DFT results

amorphous HfO2 with 6.7 OH per nm², tricarbonyl(trimethylenemethane)ruthenium adsorbed on a full inhibitor layer of (dimethylamino)trimethylsilane (bound by SiMe3(NMe2) + H* → SiC3H9* + C2H7N; 2.5 per nm²), 1.19 nm² cell
functional: transition-state theory on ωB97M-V//r²SCAN+rVV10
remark: not checked against measurements; one patch of a glass that a learned potential made; with estimated vibrations
Arrhenius E$_{des}$ for intact molecular desorption at 250 °C: 0.70 eV
log10(k$_{des}$/s⁻¹) for molecular desorption at 150 °C: 9.2
log10(k$_{des}$/s⁻¹) for molecular desorption at 250 °C: 10.8
log10(k$_{des}$/s⁻¹) for molecular desorption at 350 °C: 11.9